trigonal Al2B2N3P (P3m1, trigonal) | PBE+D3(BJ) | unit cell dimension a: 2.722 Å | lattice constant c: 12.13 Å | ρ: 3.169 g/cc | mean nearest-neighbour distance: 1.740 Å
orthorhombic W2TeO9 (Cmmm, orthorhombic) | PET-MAD-S 1.6 (machine-learned potential) | bulk modulus B_0: 167 GPa